Computed values

Compound & Case & Theory & Remark & Result \\
\hline
freestanding ZrO$_2$ membrane with (111) faces and 5 cation layers, derived from the monoclinic P21/c polymorph & HF adsorbed on both faces, 4 per 49 Å² on each & r²SCAN+rVV10 & not checked against measurements & diagonal component of the surface stress tensor along the 7.33 Å cell edge (tension positive) -1.24 N/m; surface stress σ$_s$ perpendicular to the 7.33 Å cell vector (negative if compressive) -0.26 N/m; abs. shear surface stress (along the 7.33 Å cell axis) 0.08 N/m \\
InCl$_3$/hydroxylated β-Ga$_2$O$_3$(010) with terminal and bridging OH coverages of 5.8 and 5.8 nm⁻² respectively & undissociated, 0.73 molecules/nm² & rev-vdW-DF2//r²SCAN+rVV10 & not checked against measurements; counts from the monomer, though the vapour can be largely dimers & ΔE$_{ads}$ (negative means binding) -2.16 eV \\
cyclo[CH$_2$CH$_2$CH$_2$CHCH]* on Ru(10$\bar{1}$5) & - & optB88-vdW//rev-vdW-DF2 & the same calculation in rev-vdW-DF2 missed its lab check on binding energies & harmonic Gibbs free energy of adsorption at 10 Pa and 200 °C -0.61 eV; harmonic Gibbs free energy of adsorption at 10 Pa and 300 °C -0.34 eV; harmonic Gibbs free energy of adsorption at 10 Pa and 400 °C -0.07 eV \\
amorphous In-Ga-Zn-O (In:Ga:Zn = 2:1:1) & O atom (bonded to 1 In, 1 Ga and 1 Zn at 1.88 to 2.09 Å), pristine structure from quench run 5 & HSE06 on r²SCAN geometries & such values missed their lab check; a learned potential made the glass & NQCC C_Q for ¹⁷O 5.62 MHz \\
gas-phase dissociation BMe3(AsH3) → BMe3 + AsH3 & - & ωB97M-V//ωB97X-D3(BJ) & not checked against measurements & energy required to break the bond at T = 0 K 0.05 eV \\
the gas-phase reaction TeH(NCO) → TeH + NCO & - & PBE0-D3(BJ) & - & reactant Te-N distance to the leaving group 2.007 angstrom; total WMBO to the leaving ligand 0.80; relaxed force constant of the dissociating bond 258 N/m; q$_{Bader}$(leaving ligand) in the reactant -0.58 e; vertical electronic dissociation energy (unrelaxed fragments) 272 kJ/mol \\
Pt/β-Si$_3$N$_4$(0001) (single adatom, clean surface) & - & r²SCAN+rVV10 & this method missed its lab check on barriers; the surface is metastable, as it has a lower form & lowest hopping diffusion barrier 2.290 eV \\
the aqueous cleavage of the Al-N bond of [Al(OH)3-NH2]⁻ (a cluster model of AlN in an alkali) by water & 3 further explicit waters, in pure water, hydrolysis & PBE0-D3(BJ)/SMD//B3LYP-D4 & this method missed its lab check; the metal has fewer neighbors than in many solids, so may react far more easily than its film; the metal may hold too few waters; ωB97M-V's barriers on metals are below measured ones & ΔG‡ at 25 °C (maximum rise in G from the reactants or any prior minimum) 5.4 kJ/mol; log10 of the Eyring rate constant per bond (s⁻¹) in pure water at 25 °C 11.9 \\
elementary step Ir(CH$_2$CHCH$_2$)$_3$* + * → Ir(CH$_2$CHCH$_2$)$_2$(CH$_2$CCH$_2$)* + H* on Ir(111) & - & RPBE//rev-vdW-DF2 & - & saddle-point energy with respect to the gaseous reactant 0.55 eV \\
S-doped Rh(100) (one substitutional S in the topmost layer) & off-site relaxation of S & RPBE on rescaled rev-vdW-DF2 geometries & the same calculation in rev-vdW-DF2 missed its lab check on pure metals & energy to replace one rhodium atom with sulfur, using gaseous H$_2$S minus H$_2$ as the source and solid rhodium as the sink -1.49 eV; segregation energy ΔE$_{seg}$ referenced to a like site 3.7 Å beneath the surface (negative values favour this site) -3.09 eV \\
additional tungsten atom in the amorphous Ti$_{42}$C$_{17}$N$_{41}$ matrix & inserted into the largest voids, then relaxed, average over sites & r2SCAN meta-GGA & a learned potential made the glass & Bader effective charge of W at its stable site, positive for electron loss 1.30 e; W Bader volume at the local minimum 14.9 Å3; local magnetic moment of W in the relaxed position 0.0 μ_B; relaxed NN distance around W 2.06 angstrom \\
reaction MoHCp(CO)3* + O* → MoH(cyclo[CCHCHCHCH])(CO)3* + OH* on Mo(110) & - & r²SCAN+rVV10//rev-vdW-DF2 & the same calculation in rev-vdW-DF2 missed its lab check; a much lower path may exist & barrier height from the separately adsorbed reactants 3.17 eV \\
gaseous SiClI2⁺ & singlet, cation of: chlorodiiodosilyl radical & ωB97X-D3(BJ) & - & zero-point vibrational energy 0.120 eV \\
polar Pca2₁ HfO$_2$ containing Ba on 3.12% of cation sites together with compensating O-site vacancies on 1.56% of O sites & (001) film, biaxial strain ε = +1%, one quasi-random cation arrangement in a Hf$_{31}$BaO$_{63}$ cell & DFT-LDA & not checked against measurements & mean static dielectric constant at fixed strain 22.4; static dielectric constant perpendicular to the film plane at constant strain 22.5; one third of the trace of the optical dielectric tensor 5.13; low-frequency dielectric constant along [100], the long axis, at constant strain 20.3; strain-clamped static dielectric constant ε$_{bb}$ 24.3; κ along the polar axis c (static, fixed strain) 22.5 \\
amorphous Ta2O5 surface with 4.7 OH groups per nm² after chemisorption of Mo(CO)6 as Mo(CO)5* with elimination of CO & H2 adsorbed, cell footprint 1.27 nm² & rev-vdW-DF2//r²SCAN+rVV10 & not checked against measurements; one patch of a glass that a learned potential made; the slab has a lower form & molecular ΔE$_{ads}$ (negative for binding) -0.10 eV \\
dissociation of an isolated OCH$_3$ molecule into HCHO and H⁻ upon capture of a free electron & parent molecule: methoxy radical & B2GP-PLYP-D3(BJ)//ωB97X-D3(BJ) & not checked against measurements & thermodynamic threshold (T = 0 K) 0.34 eV \\